Simulation summary

Calculations on MnP-type iridium monosilicide [Pnma, No. 62] (wavelength: 633, thickness: 10) with r2SCAN yield a smallest eigenvalue of the plasma frequency tensor of 1.85 eV, a median-to-maximum ratio of the plasma frequencies along the three principal axes of 0.53, a reflectivity R(λ = 633 nm) of 36 %, a plasmonic figure of merit −ε′/ε″ at 633 nm of 0.00, a L* of 67 and a redness (a*) of 1.